DFT results

Calculations on a Nb dopant on an In site (Nb(In)) in ZB indium(III) arsenide (q = +1, 1 unpaired spin) with r²SCAN (remark: the host's gap nearly or wholly closes in this functional; sensitive to a small gap between the defect's levels) yield an on-site spring constant k_min of niobium in the most compliant direction of 12.5 eV/Å², an on-site force constant of Nb along the intermediate principal axis of 12.5 eV/Å² and an on-site force constant of Nb along the stiffest direction of 14.1 eV/Å².